Crystal  Case  Functional  Remark  Nuclear quadrupole interaction constant C_Q(¹¹⁵In) [MHz]
amorphous InGaZnO4 of low density (5.53 g/cm³)  In atom (bonded to 6 O at 2.08 to 2.47 Å), defect-free, quenched sample 1  HSE06 on r²SCAN geometries  such values missed their lab check, which had only other elements; a learned potential made the glass  190